Computed values

crystal, space group, functional, tuned fraction of short-range exact exchange [%], WF spread Ω for the orbital used to tune the hybrid [Å²]
trigonal CaMg₂As₂, P-3m1, an optimally tuned hybrid (PBE-based), 30.7, 3.24
defect chalcopyrite zinc selenogallate, I-4, an optimally tuned hybrid (PBE-based), 31.7, 2.44
cubic BaZrO3, Pm-3m, an optimally tuned hybrid (PBE-based), 24.0, 1.68
Hf2TiN4, Fd-3m, an optimally tuned hybrid (PBE-based), 16.2, 1.83